Compound, Symmetry, Case, Functional, Result
UPS, "P4/nmm, #129", "neutral vacancy on the S sublattice (V_S), 24-atom supercell", DFT-HSE06, net spin moment of the cell 19.59 μB; largest spin moment on one atom 2.207 μB
Ca₂Rh₄NiB₄, "Fmmm, #69", -, r²SCAN+SOC, density of states within about 0.4 eV of the Fermi level 0.171 states/eV per atom
Li₂Ba₂ThS₅, "C2/m, #12", "(0 1 0) slab, thickness t = 8.4 Å", DFT-HSE06, surface energy 0.7 J/m²
Mn₅Ir, "P6̄2m, #189", -, DFT-r2SCAN, density of states within about 0.4 eV of the Fermi level 1.170 states/eV per atom
LaRh2CoGa4, R-3m, "(11-20) surface, 10.4 Å film", HISS, theoretical band gap 0.0 eV
Ti₆NbBi, "Amm2, #38", -, DFT-r2SCAN, energy of formation -0.1 eV per atom
RbTlZn₂Sb₂, "P3̄m1, #164", "(112̄0) slab, thickness t = 9.0 Å", DFT (LDA), ionization potential 4.0 eV
Ag2PbBr4, C2/m, "(110) surface, 8.5 Å film", HSE03, electron affinity 3.2 eV